Calculated properties

When a substrate-free Hf0.5Zr0.5O2 film with a thickness of 6 cation layers, cut parallel to the (100) plane of the polar Pca21 crystal (polar axis c, Hf and Zr in alternate planes, 1×2 cell, bare, doped with 2 La for Hf and 1 O vacancy per 51 Å² cell, dopants in the second cation layer at the face with the lower vacuum level before doping) is calculated with one-shot HSE06 on r²SCAN+rVV10 orbitals and geometries (remark: not checked against measurements; the k-mesh can miss a band edge), the ionisation energy (face with the higher vacuum level before doping) is 8.36 eV, the ionisation energy (face with the lower vacuum level before doping) is 7.29 eV, the electron affinity (face with the higher vacuum level before doping) is 3.76 eV, the electron affinity (face with the lower vacuum level before doping) is 2.69 eV and the computed energy gap (counting any surface states) is 4.60 eV.